DFT results

B3As2Sb [I-4m2], +1% biaxial strain in the (001) plane by PET-OMAD-S (machine-learned potential) → energy relative to the unstrained cell 2.150 meV/atom, mean in-plane stress, positive in tension 2.271 GPa
ordered Ga0.25Al0.75As0.25Sb0.75 [R3m], -1.5% uniaxial strain along [1-100] by DFT-PBEsol → energy relative to the unstrained cell 1.614 meV/atom, uniaxial stress, positive in tension -1.254 GPa